First-principles data

Within r2SCAN+rVV10, Pt2Ga2Te5 (P3m1) is found to have a density of 8.01 g/cm³, an energy above competing phases of 84 meV/atom, a cohesive energy of 3.80 eV/atom and a states at Fermi level of 0.22 per eV per atom.
Within r2SCAN, Fe2Co2B (Pmmn) is found to have a density of 7.97 g/cm³, an energy above competing phases of 24 meV/atom, a cohesive energy of 5.21 eV/atom and a states at Fermi level of 0.36 per eV per atom.
Experimentally, BCo (Pnma) has a density of 7.32 g/cm³ (theoretical density). BCo (Cmcm) was studied in r2SCAN, where its density equals 7.58 g/cm³, its cohesive energy equals 5.73 eV/atom and its states at Fermi level equals 0.299 per eV per atom.
BaSnSb2S6 (C2/c) was studied in r2SCAN, where its density equals 3.87 g/cm³ and its cohesive energy equals 3.58 eV/atom.
As4La3 (Cm) was studied in r2SCAN+rVV10, where its density equals 5.91 g/cm³, its energy above competing phases equals 156 meV/atom, its cohesive energy equals 4.99 eV/atom and its states at Fermi level equals 0.03 per eV per atom.
Within r2SCAN, BC2Os2Sc (P6_3/mmc) is found to have a density of 11.92 g/cm³, an energy above competing phases of 250 meV/atom, a cohesive energy of 7.04 eV/atom and a states at Fermi level of 0.32 per eV per atom.
Within r2SCAN, CuFe3Ti4 (Im-3m) is found to have a density of 6.40 g/cm³, an energy above competing phases of 41 meV/atom, a cohesive energy of 4.74 eV/atom and a states at Fermi level of 0.78 per eV per atom.
When Cl2Cr (Pnnm) is measured, the density is 2.88 g/cm³ (298 K) and the cohesive energy is 3.58 eV per atom (heats of formation). Within r2SCAN+rVV10, Cl2Cr (I4_1/a) is found to have a density of 3.00 g/cm³, an energy above competing phases of 16 meV/atom and a cohesive energy of 3.56 eV/atom.
Within r2SCAN, CrTaTi (Cmcm) is found to have a density of 9.90 g/cm³, an energy above competing phases of 70 meV/atom, a cohesive energy of 5.31 eV/atom and a states at Fermi level of 0.53 per eV per atom.
Within r2SCAN, As2Ni3Zn (P6/mmm) is found to have a density of 7.67 g/cm³, an energy above competing phases of 117 meV/atom, a cohesive energy of 3.70 eV/atom and a states at Fermi level of 0.54 per eV per atom.
Cr2GeMn (P4/nmm) was studied in r2SCAN, where its density equals 6.20 g/cm³, its energy above competing phases equals 83 meV/atom, its cohesive energy equals 3.52 eV/atom and its states at Fermi level equals 0.35 per eV per atom.
Hf3N6W (P-31c) was studied in r2SCAN, where its density equals 10.77 g/cm³, its energy above competing phases equals 155 meV/atom and its cohesive energy equals 6.90 eV/atom.
In experiments on TiO (cubic NaCl type, Fm-3m), the density is 4.88 g/cm³. Within r2SCAN+U, TiO (Pm-3m) is found to have a density of 4.65 g/cm³, an energy above competing phases of 133 meV/atom and a states at Fermi level of 0.20 per eV per atom.
Cu2Bi (Fm-3m) was studied in r2SCAN+rVV10, where its density equals 9.48 g/cm³, its cohesive energy equals 3.20 eV/atom and its states at Fermi level equals 0.351 per eV per atom.
Within r2SCAN+rVV10, ZnGaSe2 (P-3m1) is found to have a density of 5.44 g/cm³, an energy above competing phases of 203 meV/atom and a cohesive energy of 3.08 eV/atom.
BiSe5Sr2Y (P4/mmm) was studied in r2SCAN, where its density equals 5.27 g/cm³, its energy above competing phases equals 261 meV/atom, its cohesive energy equals 4.05 eV/atom and its states at Fermi level equals 0.12 per eV per atom.
Within r2SCAN+rVV10, InP5Zn4 (Pm) (spin-unpolarized) is found to have a density of 4.46 g/cm³ and a cohesive energy of 2.97 eV/atom.
GeSc3 (Cmcm) was studied in r2SCAN, where its density equals 3.87 g/cm³, its energy above competing phases equals 48 meV/atom, its cohesive energy equals 4.56 eV/atom and its states at Fermi level equals 0.54 per eV per atom.
Within r2SCAN+rVV10, GdBi3O6 (R-3m) is found to have a density of 9.21 g/cm³, an energy above competing phases of 185 meV/atom and a cohesive energy of 4.69 eV/atom.
Within r2SCAN, chalcopyrite N2NaP (I-42d) is found to have a density of 3.17 g/cm³, an energy above competing phases of -210 meV/atom and a cohesive energy of 4.31 eV/atom.
Measurements on CuLi2O2 (Immm) find a density of 3.68 g/cm³ (single crystal, X-ray diffraction). Within r2SCAN+U, CuLi2O2 (Immm) is found to have a density of 3.74 g/cm³ and an energy above competing phases of -48 meV/atom.
Within r2SCAN, CoGeMn14 (Pm-3m) is found to have a density of 6.48 g/cm³, an energy above competing phases of 57 meV/atom, a cohesive energy of 3.39 eV/atom and a states at Fermi level of 0.67 per eV per atom.
Cu5FeIn6O13 (P-6m2) was studied in r2SCAN+U, where its density equals 6.32 g/cm³ and its energy above competing phases equals 10 meV/atom.
O6Ru2Si (Pnma) was studied in r2SCAN, where its density equals 5.57 g/cm³, its energy above competing phases equals 150 meV/atom and its cohesive energy equals 5.46 eV/atom.
Within r2SCAN, Fe8Sc2TaW (P3m1) is found to have a density of 9.03 g/cm³, a cohesive energy of 5.14 eV/atom and a states at Fermi level of 0.699 per eV per atom.
O5SiSn2Zn (I4mm) was studied in r2SCAN+rVV10, where its density equals 5.92 g/cm³, its energy above competing phases equals 277 meV/atom and its cohesive energy equals 4.85 eV/atom.
C2F5N2Sb (Cmcm) was studied in r2SCAN+rVV10, where its density equals 2.83 g/cm³, its energy above competing phases equals 334 meV/atom and its cohesive energy equals 4.42 eV/atom.
CCr (Fm-3m) (spin-unpolarized) was studied in r2SCAN, where its density equals 6.40 g/cm³, its cohesive energy equals 5.27 eV/atom and its states at Fermi level equals 1.005 per eV per atom.
MgP5PtSc3 (Cmcm) was studied in r2SCAN+rVV10, where its density equals 4.60 g/cm³, its energy above competing phases equals 93 meV/atom, its cohesive energy equals 5.09 eV/atom and its states at Fermi level equals 0.15 per eV per atom.
PtGe2 (Pnnm) was studied in r2SCAN, where its density equals 10.64 g/cm³, its cohesive energy equals 4.80 eV/atom and its states at Fermi level equals 0.341 per eV per atom.
Bi2Hf6Mn (P-62m) was studied in r2SCAN, where its density equals 13.08 g/cm³, its cohesive energy equals 5.31 eV/atom and its states at Fermi level equals 0.386 per eV per atom.
ZnFe2S4 (Pmn21) was studied in r2SCAN, where its density equals 3.49 g/cm³, its energy above competing phases equals 56 meV/atom and its cohesive energy equals 3.85 eV/atom.